| Compound | System | Functional | Remark | Order of magnitude, log10(k/s⁻¹), of the forward rate with zero-point vibrational energy correction at 125 °C | Order of magnitude, log10(k/s⁻¹), of the forward rate with zero-point vibrational energy correction at 400 °C |
|---|---|---|---|---|---|
| a regular Si-O bond near the interface of SiO2 on Si0.5Ge0.5(001) strained to Si | 0.6 Å into the Si0.5Ge0.5 from interface 1, total charge 0, reaction: Si-O + NH3 → Si-NH2 + H-O | r²SCAN+rVV10 + transition-state theory with a kT/h prefactor | one path at one site in one model; the bonds that change differ from those named; more than one step, with one saddle converged; not checked against measurements | -7.4 | 1.1 |